First-principles data

DFT (PBEsol) predicts that CoCN2 (P63/mmc, No. 194) (-3% biaxial strain in the (0001) plane) has a lowest optical-branch frequency at the BZ center (negative for an imaginary mode) of 89.64 cm^-1.
DFT (PBEsol) predicts that Al9IrMo2 (P312, No. 149) has a lowest optical-branch frequency at the BZ center (negative for an imaginary mode) of 105.8 cm^-1, a phonon-limited basal-plane resistivity at 300 K of 46.92 μΩ·cm, a phonon-limited electrical resistivity ρ_c at 300 K of 56.47 μΩ·cm, an electron-phonon coupling parameter of 0.298 and an electron MFP at 300 K of 6.687 nm.